C6H6CuN2O4 [C2/c] by r2SCAN+rVV10 => hole effective mass along b 5.3 m_0, effective mass of holes in the c direction 6.4 m_0, hole effective mass along a* 39 m_0
O15Sr5Ti4Zr [R-3m] by r²SCAN => effective hole mass parallel to the ab plane 2.0 m_0, effective mass of holes in the c direction 2.3 m_0